Calculated properties

According to DFT-PBEsol, tetragonal CuNpOP (space group P4/nmm, No. 129) has a density of states within about 0.2 eV of the Fermi energy of 1.355 states/eV per atom, a spin polarisation of the electronic states near the Fermi level of 95.57 % and a maximum local spin moment of 3.190 μB. According to rev-vdW-DF2, tetragonal BaZnSb₂ (barium zinc antimonide) (space group P4/nmm, No. 129) has a density of states within about 0.2 eV of the Fermi energy of 0.158 states/eV per atom. According to r2SCAN+SOC, MgLa2Zn3 (space group P4/mmm) (+1.5% shear strain between [110] and [001]) has a density of states within about 0.2 eV of the Fermi energy of 0.765 states/eV per atom, an energy difference ΔE with respect to the unstrained lattice of 0.487 meV/atom and a shear stress τ of 0.453 GPa. According to TM, tetragonal VFe₈ intermetallic (space group I4/mmm, No. 139) (remark: doubtful) has a density of states within about 0.2 eV of the Fermi energy of 0.627 states/eV per atom, a spin polarisation of the electronic states near the Fermi level of 23.28 % and a maximum local spin moment of 2.170 μB. At the DFT-PBEsol level, orthorhombic La₄Co₃Zn intermetallic (space group Pmm2, No. 25) shows a density of states within about 0.2 eV of the Fermi energy of 1.149 states/eV per atom, a spin polarisation of the electronic states near the Fermi level of -6.00 % and a maximum local spin moment of 0.504 μB. According to r2SCAN+SOC, tetragonal MgLa₂Zn₃Al₄ intermetallic (space group P4̄m2, No. 115) has a density of states within about 0.2 eV of the Fermi energy of 0.287 states/eV per atom. According to DFT-r2SCAN, WTi2Ge3 (space group Amm2) has a density of states within about 0.2 eV of the Fermi energy of 0.461 states/eV per atom. According to DFT-r2SCAN, Cr8Pt (space group I4/mmm) (on the lattice of V8Pt) has a density of states within about 0.2 eV of the Fermi energy of 1.057 states/eV per atom, a G_Hill of 66.89 GPa, a Young's modulus (Voigt–Reuss–Hill average) of 174.4 GPa, a C11 of 251.9 GPa, a C12 of 90.63 GPa and a C13 of 96.12 GPa.